{"compound": "gaseous AlH(NEt2)⁺", "system": "singlet, cation of: (diethylamido)hydridoaluminium", "method": "ωB97X-D3(BJ)", "Al Hirshfeld charge [e]": 0.76, "Hirshfeld atomic charge of the terminal H on the Al centre [e]": -0.07, "sum of Hirshfeld atomic charges over the diethylamido ligand [e]": 0.31}
{"compound": "amorphous In-Zn oxide (In:Zn = 1:1)", "system": "Zn atom (bonded to 4 O; 3.02 Å from the defect) at interstitial H (charge -1; as a hydroxyl; nearest metals Zn at 2.5 Å, Zn at 2.6 Å, Zn at 2.7 Å, In at 2.8 Å and Zn at 3.0 Å)", "method": "LAK on r2SCAN geometries", "remark": "such values missed their lab check; a learned potential made the glass; it may ionize in a larger cell; metals trap two of the electrons, and in HSE06 such forms are almost never as stable as charge +1; includes a lasting rearrangement of the glass", "nuclear quadrupole coupling constant C_Q of ⁶⁷Zn [MHz]": 33.4}
{"compound": "B-substituted SiGe (F-43m, 3.7% B occupancy on the Ge site, 8.7×10²⁰ cm⁻³)", "system": "chemically ordered alloy, periodic neutral impurities, r2SCAN lattice of the undoped host, spin-orbit coupling neglected", "method": "LAK on r2SCAN geometries", "remark": "not checked against measurements", "hole–dopant scattering potential (rms matrix element × cell volume) for states 0.65 Å⁻¹ apart and 0.43 eV from the band edge [eV Å³]": 11}
{"compound": "the reaction CHCHCHC* → CHCHC* + CH* on Ru(0001) precovered with 11.8 O per nm²", "system": "1.02 nm² cell", "method": "r2SCAN+rVV10//rev-vdW-DF2", "remark": "the same calculation in rev-vdW-DF2 missed its lab check on clean surfaces' barriers", "intrinsic activation energy of the surface step, from the adsorbed reactant [eV]": 1.00, "change in apparent activation energy relative to the clean surface, both measured from the gas phase [eV]": 2.52}